Calculated properties

- monoclinic HfO2 (space group P21/c), Y on Hf's site next to interstitial Cu, charge -2, atom: Cu with 4 O at 1.94 to 2.47 Å and 5 Hf at 2.55 to 2.82 Å, part of the defect: PBEsol ΔSCF on r²SCAN geometries (remark: such values missed their lab check, which had only other elements) Cu 2p core-level binding energy shift relative to substitutional Cu on the Hf site in charge state -3 2.14 eV
- low quartz (silica), Cu_i-Hf_Si complex, charge +1, atom: Cu with 4 O at 2.05 to 2.14 Å, part of the defect: r²SCAN ΔSCF (remark: such values missed their lab check, which had only other elements) Cu 2p BE shift referenced to the Cu_i defect with charge +1 -0.31 eV, Cu 2p BE shift due to initial-state effects, relative to the Cu_i defect at q = +1 -0.23 eV, core-hole screening contribution to the Cu 2p binding-energy shift with respect to the copper interstitial with charge +1 -0.08 eV